DFT results

Crystal & Case & Method & Net Bader charge on the adsorbate [e] & Work function change on adsorption [eV] \\
\hline
HNEtMe adsorbed on bare NiAl(110) & coverage 1.08 per nm², intact & r2SCAN+rVV10 & -0.08 & -1.31 \\